Calculated properties

Q: What does GW (G₀W₀@PBE) give for Ge2 Sb1 Sc1 Se5 (space group P3m1)?
A: The calculated lowest direct bandgap is 0.926 eV.

Task: estimate the LDA result for ScTaO4 (space group Pmn21).
Answer: electron effective mass m* 0.86 mₑ

Q: What does LDA give for SnSi2Ge3 (space group P3m1)?
A: The softest optical mode frequency at q = 0 (negative if unstable) is 49.23 1/cm.

Task: estimate the GGA-PBE result for Cd1 Sb2 Sn1 (space group R3m).
Answer: elastic stiffness c13 19.90 GPa, elastic stiffness c33 55.28 GPa and elastic stiffness c44 11.65 GPa

Task: estimate the GGA-PBE result for Mg2 Pb2 Se3 Te1 (space group P3m1).
Answer: hole effective mass mh* harmonically averaged over directions 1.035 mₑ

Task: estimate the MACE-MPA-0 (machine-learned potential) result for Ag5 Pd1 Sn2 (space group Pmm2) (remark: without LO-TO splitting).
Answer: ω_max(Γ) 139 1/cm

Q: What does GGA-PBE give for O6 Sn1 Sr1 Ti2 (space group R32)?
A: The mean atomic volume is 12.2 Å3/atom.

Task: estimate the GGA-PBE result for a sheet of InGaS2.
Answer: average two-dimensional elastic modulus E2D 62.13 N/m